compound  system  method  remark  result
monolayer BN on a polar monolayer of α-In2Se3-type In2Te3  √3×√3 on 1×1 cells, rotated by 30°, the polar layer strained to fit, the polar layer's dipole away from BN, which lies on its sixfold side  optB86b-vdW  not checked against measurements  interlayer cohesive energy 17.04 meV/Å²; van der Waals gap (distance between facing atomic planes) 3.550 Å; ΔV (vacuum above minus vacuum below) -0.605 V
bilayer PtSe₂ in antiparallel alignment as it slides from the AbC AcB to the AbC BaC configuration  at +2% biaxial strain, sites lettered from the bottom, anions in capitals  LDA  not checked against measurements; the LDA lacks long-range dispersion  interlayer cohesive energy 18.44 meV/Å²
1L HfS₂ sliding on 1L ZrS₂ in parallel orientation from AbC-AbC to AbC-BcA stacking  sites lettered from the bottom, anions in capitals, strained to a common lattice  LDA  not checked against measurements; the LDA lacks long-range dispersion  interlayer binding energy (in AbC AbC stacking) 12.75 meV/Å²
bilayer of α-In2Se3-type Ga2S3 (fourfold side down) on α-In2Se3-type Ga2S3 (fourfold side up) sliding from AcBbA BaAcB to AcBbA CbBaC stacking  sites lettered from the bottom, anions in capitals  optB86b-vdW  not checked against measurements; sensitive to the choice of valence shells  interlayer binding energy (in AcBbA CbBaC stacking) 19.43 meV/Å²; peak interlayer shear stress (out of AcBbA CbBaC stacking) 335 MPa
a stack of MoS2, WS2 and MoS2 (bottom to top) in AbA BcB CaC stacking  sites lettered from the bottom, anions in capitals, strained to a common lattice  LDA  not checked against measurements; the LDA lacks long-range dispersion  interlayer binding energy Eb per interface 12.33 meV/Å²
3-layer WS₂ with AbA BaB AbA stacking  sites lettered from the bottom, anions in capitals  LDA  not checked against measurements; the LDA lacks long-range dispersion  interlayer binding energy Eb per interface 12.70 meV/Å²
bilayer of α-In2Se3-type Ga2Se3 (fourfold side down) sliding from AbBcA BaAcB to AbBcA CbBaC stacking  sites lettered from the bottom, anions in capitals  LDA  not checked against measurements; rough, as the gap is nearly or fully closed; the LDA lacks long-range dispersion  interlayer binding energy (in AbBcA BaAcB stacking) 10.00 meV/Å²
4-layer stack of BN in Ab Bc Cb Bc stacking  sites lettered from the bottom, anions in capitals  r2SCAN+rVV10  not checked against measurements  interlayer binding energy Eb per interface 21.12 meV/Å²; electrostatic potential difference (vacuum above minus vacuum below) 120.1 mV; vertical 2D polarization (up is positive) 1.063 pC/m
stack of α-In2Se3 (fourfold side down), α-In2Se3 (fourfold side down) and α-In2Se3 (fourfold side up) (bottom to top) in AbBcA CaAbC BaCcB stacking  sites lettered from the bottom, anions in capitals  optB86b-vdW  not checked against measurements; rough, as the gap is nearly or fully closed  interlayer binding energy Eb per interface 19.84 meV/Å²; electrostatic potential difference (vacuum above minus vacuum below) -688.0 mV; vertical 2D polarization (up is positive) -6.092 pC/m
a parallel bilayer of MoS2 sliding from AbA BcB to AbA CaC stacking  sites lettered from the bottom, anions in capitals  rev-vdW-DF2  not checked against measurements; sensitive to the choice of valence shells  interlayer cohesive energy 22.48 meV/Å²; interlayer slip barrier 16.21 meV per unit cell; barrier height per unit area along the sliding path 1.870 meV/Å²; maximum lateral force per unit area during interlayer sliding 518 MPa
an antiparallel bilayer of ZrSe2 sliding from AbC AcB to AbC BaC stacking  at +4% biaxial strain, sites lettered from the bottom, anions in capitals  optB86b-vdW  not checked against measurements; sensitive to the choice of valence shells  interlayer cohesive energy 19.87 meV/Å²; interlayer slip barrier 14.29 meV per unit cell; barrier height per unit area along the sliding path 1.077 meV/Å²; maximum lateral force per unit area during interlayer sliding 240 MPa
3-layer MoSe₂ nanosheet with mirror-symmetric AbA–BcB–AbA stacking  sites lettered from the bottom, anions in capitals  r2SCAN+rVV10  not checked against measurements  interlayer binding energy Eb per interface 21.55 meV/Å²
monolayer BN on a polar monolayer of CuBiP2Se6  √7×√7 on 1×1 cells, rotated by 19°, the polar layer strained to fit, the polar layer's dipole away from BN, which lies on its side without the Cu  rev-vdW-DF2  not checked against measurements  interlayer cohesive energy 15.40 meV/Å²; van der Waals gap (distance between facing atomic planes) 3.450 Å; ΔV (vacuum above minus vacuum below) -0.126 V
3-layer stack of H-MoTe2 in AbA BcB CbC stacking  sites lettered from the bottom, anions in capitals  LDA  not checked against measurements; the LDA lacks long-range dispersion  interlayer binding energy Eb per interface 14.63 meV/Å²
a parallel bilayer of SnSe2 on GaSe sliding from AbbA BcA to AbbA CaB stacking  sites lettered from the bottom, anions in capitals, strained to a common lattice  rev-vdW-DF2  not checked against measurements; sensitive to the choice of valence shells  interlayer binding energy (in AbbA BcA stacking) 16.53 meV/Å²; sliding barrier (out of AbbA BcA stacking) 17.98 meV per unit cell; sliding barrier per area (out of AbbA BcA stacking) 1.432 meV/Å²; sliding barrier (out of AbbA CaB stacking) 12.77 meV per unit cell; peak interlayer shear stress (out of AbbA BcA stacking) 298 MPa
two-layer heterojunction with Bi₂Se₃ above and polar α-In₂Se₃ below  1×1 on 1×1 cells, the polar layer strained to fit, the polar layer's dipole away from Bi2Se3, which lies on its sixfold side  optB86b-vdW  not checked against measurements  interlayer cohesive energy 22.23 meV/Å²; van der Waals gap (distance between facing atomic planes) 2.690 Å
a bilayer of α-In2Se3-type In2S3 (fourfold side down) sliding from AbBcA BcCaB to AbBcA CaAbC stacking  sites lettered from the bottom, anions in capitals  rev-vdW-DF2  not checked against measurements; rough, as the gap is nearly or fully closed; a layer's own planes slip at some shifts, so it may keep its form only by symmetry; sensitive to the choice of valence shells  interlayer binding energy (in AbBcA BcCaB stacking) 16.59 meV/Å²; peak interlayer shear stress (out of AbBcA BcCaB stacking) 398 MPa
parallel bilayer InSe sliding from the AbbA BccB to the AbbA CaaC configuration  at +4% biaxial strain, sites lettered from the bottom, anions in capitals  optB86b-vdW  not checked against measurements; sensitive to the choice of valence shells  interlayer cohesive energy 19.10 meV/Å²; interlayer slip barrier 26.92 meV per unit cell; barrier height per unit area along the sliding path 1.777 meV/Å²; maximum lateral force per unit area during interlayer sliding 371 MPa
bilayer HfSe₂ in antiparallel alignment as it slides from the AbC AcB to the AbC BaC configuration  at -4% biaxial strain, sites lettered from the bottom, anions in capitals  rev-vdW-DF2  not checked against measurements; rough, as the gap is nearly or fully closed; sensitive to the choice of valence shells  interlayer cohesive energy 20.66 meV/Å²; interlayer slip barrier 12.04 meV per unit cell; barrier height per unit area along the sliding path 1.082 meV/Å²; maximum lateral force per unit area during interlayer sliding 261 MPa
5-layer WSe₂ slab with the stacking sequence AbA-CaC-AcA-CaC-AbA  sites lettered from the bottom, anions in capitals  r2SCAN+rVV10  not checked against measurements  interlayer binding energy Eb per interface 22.20 meV/Å²; electrostatic potential difference (vacuum above minus vacuum below) 0.0 mV; vertical 2D polarization (up is positive) 0.000 pC/m
monolayer H-WTe2 on a polar monolayer of α-In2Se3  2×2 on √3×√3 cells, rotated by 30°, the polar layer strained to fit, the polar layer's dipole away from H-WTe2, which lies on its sixfold side  r2SCAN+rVV10  not checked against measurements; rough, as the gap is nearly or fully closed  interlayer cohesive energy 15.93 meV/Å²; van der Waals gap (distance between facing atomic planes) 3.610 Å; ΔV (vacuum above minus vacuum below) -0.811 V; electron transfer from the polar layer to H-WTe2 -12.40 ×10¹² cm⁻²
antiparallel bilayer of boron phosphide on WS2 sliding from AbA Ba to AbA Cb stacking  sites lettered from the bottom, anions in capitals, strained to a common lattice  LDA  not checked against measurements; the LDA lacks long-range dispersion  interlayer binding energy (in AbA Cb stacking) 13.19 meV/Å²
3-layer stack of WSi2N4 in AbBcBbA CaAbAaC AcCbCcA stacking  sites lettered from the bottom, anions in capitals  r2SCAN+rVV10  not checked against measurements  interlayer binding energy Eb per interface 28.86 meV/Å²; electrostatic potential difference (vacuum above minus vacuum below) -134.1 mV; vertical 2D polarization (up is positive) -1.187 pC/m
3-layer stack of GaS in AbbA BaaB AbbA stacking  sites lettered from the bottom, anions in capitals  r2SCAN+rVV10  not checked against measurements  interlayer binding energy Eb per interface 15.52 meV/Å²; electrostatic potential difference (vacuum above minus vacuum below) 0.0 mV; vertical 2D polarization (up is positive) 0.000 pC/m
5-layer stack of GaSe in AbbA CaaC AbbA CaaC AbbA stacking  sites lettered from the bottom, anions in capitals  LDA  not checked against measurements; the LDA lacks long-range dispersion  interlayer binding energy Eb per interface 8.88 meV/Å²
monolayer WS2 on a polar monolayer of CuInP2S6  2×2 on 1×1 cells, the polar layer strained to fit, the polar layer's dipole towards WS2, which lies on its side with the Cu  optB86b-vdW  not checked against measurements  interlayer cohesive energy 20.83 meV/Å²; van der Waals gap (distance between facing atomic planes) 3.260 Å; ΔV (vacuum above minus vacuum below) 0.415 V
bilayer of H-MoSTe (Te-Mo-S from the bottom) on WSe2 sliding from AbA BcB to AbA CaC stacking  sites lettered from the bottom, anions in capitals, strained to a common lattice  r2SCAN+rVV10  not checked against measurements  Eb per unit area between layers stacked AbA CaC 21.56 meV/Å²; barrier height ΔE for sliding out of the AbA CaC registry 16.07 meV per unit cell; sliding energy barrier per unit area from AbA CaC stacking 1.679 meV/Å²; sliding barrier (out of AbA BcB stacking) 10.69 meV per unit cell; ideal interlayer shear strength for sliding from AbA CaC stacking 419 MPa
bilayer of WSSe (S-W-Se from the bottom) on MoSSe (S-Mo-Se from the bottom) sliding from AbA BcB to AbA CaC stacking  sites lettered from the bottom, anions in capitals, strained to a common lattice  LDA  not checked against measurements; the LDA lacks long-range dispersion  interlayer binding energy (in AbA BcB stacking) 13.05 meV/Å²
PtSe₂/Ga₂S₃ heterobilayer with polar α-In₂Se₃-type Ga₂S₃  1×1 on 1×1 cells, the polar layer strained to fit, the polar layer's dipole away from PtSe2, which lies on its sixfold side  r2SCAN+rVV10  not checked against measurements  interlayer cohesive energy 17.85 meV/Å²; van der Waals gap (distance between facing atomic planes) 3.010 Å; ΔV (vacuum above minus vacuum below) -1.533 V; interlayer electron transfer (polar layer → PtSe₂) 0.66 ×10¹² cm⁻²
monolayer PtS2 on a polar monolayer of α-In2Se3  2×2 on √3×√3 cells, rotated by 30°, the polar layer strained to fit, the polar layer's dipole towards PtS2, which lies on its fourfold side  optB86b-vdW  not checked against measurements  interlayer cohesive energy 16.47 meV/Å²; van der Waals gap (distance between facing atomic planes) 3.270 Å; ΔV (vacuum above minus vacuum below) 1.031 V